DFT results

| Compound | Symmetry | Functional | D(E) averaged from about 0.4 eV below to about 0.4 eV above E_F [states/eV per atom] |
|---|---|---|---|
| Hf6PdIn2 | P-62m | HSE12s | 0.694 |